Calculated properties

| Crystal | Symmetry | System | Functional | Remark | Result |
|---|---|---|---|---|---|
| bare Rh(111) | - | Cl atom (bonded to 3 Rh of the surface; one of 4 alike) of reacted GeCl4 (split into Ge (on Rh) and 4 × Cl (on Rh)), coverage 1.01 per nm² | r²SCAN+rVV10 | other products may be lower | minimum adsorbate–substrate bond length d(Cl–Rh) 2.41 Å; longest Cl–Rh bond length to the surface 2.45 Å; height relative to the topmost heavy atom of the surface before adsorption 1.9 Å |
| pristine, atomically flat Al(111) surface of fcc Al | - | cell cross-section parallel to the surface: 111 Å² | r²SCAN + Boltzmann transport | this method missed its lab check | surface diffuseness 1 − p (0 = fully specular) 0.476; thickness-normalised excess resistivity Δρ·d for one surface of a thick film 4.51 μΩ cm nm; degree of diffuse electron scattering 1 - p without relaxation (0 when purely specular) 0.476; Δρ·d per surface, thick-film limit, p = 0 9.47 μΩ cm nm |
| SiHF3* dissociation to SiHF2* + F* on Si-terminated PtSi(011) (cell axes ordered b < a < c) | - | - | harmonic transition-state theory on RPBE//rev-vdW-DF2 | the reactant is unbound in this method, so this means little | log10 of the rate constant of the forward reaction in s⁻¹ at 200 °C 0.3; log10 of the rate constant of the forward reaction in s⁻¹ at 300 °C 2.2; log10 of the rate constant of the forward reaction in s⁻¹ at 400 °C 3.6 |
| O-vacancy defect near the interface between Al2O3 and GaN(0001) | - | Al2O3/GaN interface #2 (N-polar, (000-1)), 2.9 Å on the amorphous Al2O3 side, bonded to 3 Al | HSE06 | one site in one model; a metastable level; this method missed its lab check | Et − Ev (+1/0), GaN 1.30 eV; EC − Et (+1/0, GaN) 1.91 eV; (+1/0) charge transition level above the a-Al2O3 VBM 2.44 eV; EC − Et (+1/0, a-Al2O3) 3.00 eV |
| hydroxylated monoclinic HfO2(-111), with 2.3 terminal OH and 2.3 bridging OH per nm² | - | band of the O-H stretch of OH bonded to Hf (one mode per cell) at the reacting site before the step O-H* + ZnEt2 → O-ZnEt* + C2H6, 1.3 nm² cell | PBEsol | such values missed their lab check in r2SCAN+rVV10 | ω_harm 3704 cm-1 |
| Si-doped monoclinic HfO2 (P21/c) with 6.25% of cation sites substituted | - | zero stress, one Hf30Si2O64 special quasirandom structure (SQS) | PBEsol | not checked against measurements | average high-frequency dielectric constant ε∞ 4.86 |
| pristine Cu(111) | - | Cl atom (bonded to 3 Cu of the surface; one of 2 alike) of reacted Cl2 (split into 2 × Cl (on Cu)), surface coverage 1.14 nm⁻² | r²SCAN ΔSCF on r²SCAN+rVV10 geometries | not checked against measurements; other products may be lower | change in Cl 2p3/2 binding energy from that of Cl bonded to Cl in Cl2 vapour, after adding the surface's pre-adsorption work function -4.77 eV; initial-state part of the Cl 2p3/2 XPS chemical shift relative to chlorine bonded to one neighboring chlorine in Cl2 vapor (work function of the surface before adsorption added) -1.08 eV; final-state contribution to the Cl 2p3/2 core-level shift relative to Cl bonded to Cl in gas-phase Cl2 after adding the work function of the adsorbate-free surface -3.69 eV |
| the gas-phase ion-pair formation e⁻ + HfCp2F → HfCp2⁺ + F⁻ + e⁻ | - | - | r²SCAN-D4//ωB97X-D3(BJ) | not checked against measurements | thermochemical threshold at 0 K 8.94 eV |
| the reaction CH2CHCH2O* + O* → CH2CHCHO* + OH* on Ru(0001) | - | - | r²SCAN+rVV10//rev-vdW-DF2 | the same calculation in rev-vdW-DF2 missed its lab check | Ea relative to separately adsorbed reactants 1.73 eV |
| cobalt aluminide | Pm-3m | isolated [100] nanowire with a diameter of 1.27 nm, made, periodic Al16Co16 cell of 32 atoms, current parallel to the wire, at 300 K | RPBE on rescaled PBEsol geometries | not checked against measurements | ballistic conductance for a Fermi level shift of -0.2 eV 10.9 G₀; ballistic conductance for a Fermi level shift of -0.1 eV 10.3 G₀; ballistic conductance for a Fermi level shift of +0.1 eV 10.7 G₀; ballistic conductance for a Fermi level shift of +0.2 eV 11.7 G₀ |
| hydroxylated wurtzite ZnO(0001) with 5.6 bridging OH per nm², in which 0.9 OH per nm² have been swapped for Cl | - | surface unit cell of 1.08 nm² | r²SCAN+rVV10 | a rebuilt layer, which a real surface needn't reach; from a provisional projection; the polar slab has an unscreened field | pre-modification mean ICOHP of the back bonds to O that survive, at surface Zn that becomes bonded to 1 added Cl -1.95 eV; average Zn-O back-bond ICOHP after surface modification (unbroken bonds, surface Zn with 1 added Cl) -2.08 eV |
| the reaction SiCl2F2* → SiClF2* + Cl* on Si/Ti-terminated C54-TiSi2(131) (axes a < b < c) | - | - | rev-vdW-DF2 | this method missed its lab check | activation barrier relative to the adsorbed reactant 0.15 eV; apparent activation energy relative to the gas-phase reactant -0.52 eV |
| gas-phase dissociative ionization e⁻ + GeH2(iBu) → GeH2 + iBu⁺ (rearranged) + 2 e⁻ | - | - | PBE0-D3(BJ)//ωB97X-D3(BJ) | not checked against measurements | thermochemical threshold at 0 K 8.55 eV |
| an isolated pair of neutral Ne and As atoms | - | lowest electronic state found, head-on collision, by centre-of-mass energy | scalar-relativistic LDA | not checked against measurements | minimum interatomic separation R_min in a collision at 1 eV 2.097 Å; minimum interatomic separation R_min in a collision at 3 eV 1.714 Å; minimum interatomic separation R_min in a collision at 10 eV 1.354 Å; minimum interatomic separation R_min in a collision at 30 eV 1.104 Å; minimum interatomic separation R_min in a collision at 100 eV 0.863 Å; minimum interatomic separation R_min in a collision at 300 eV 0.651 Å |
| aqueous conversion of [VOF3(H2O)]⁻ (distorted trigonal bipyramidal, doublet) to [VOF3(H2O)2]⁻ (octahedral, doublet) | - | stoichiometry completed with H₂O(l) | ωB97M-V/SMD//B3LYP-D4 with no outer waters | not checked against measurements | standard ΔG at 25 °C 11.8 kJ mol⁻¹ |
| gas-phase reaction GeMe3(hfac) → GeMe3 + hfac | - | hfac: hexafluoroacetylacetonato | ωB97M-V//PBE0-D3(BJ) | not checked against measurements | DH_298 (bond dissociation enthalpy) 370.3 kJ mol⁻¹; ΔGr at 298 K and 1 bar 311 kJ mol⁻¹; ΔGr at 500 K and 1 bar 268 kJ mol⁻¹; ΔGr at 700 K and 1 bar 226 kJ mol⁻¹ |